Calculated properties

Within r²SCAN+rVV10, the reaction Hf(NMe2)4 → C8H23HfN4* + H* (by C-H scission; Hf(NMe2)4 = tetrakis(dimethylamido)hafnium) at a full inhibitor layer of trimethoxy(propyl)silane (bound by Si(nPr)(OMe)3 → SiC5H13O2* + CH2O* + ½ H2; 2.0 per nm²), less one molecule per cell, on bare W(110) (1.48 nm² cell) (remark: the reference layer relaxed to a lower form) is found to have a Bader charge of the reacting W atom at the transition state of 0.20 e, a Bader charge of the reacting C atom at the transition state of 0.11 e and a Bader charge of the reacting H atom at the transition state of -0.18 e.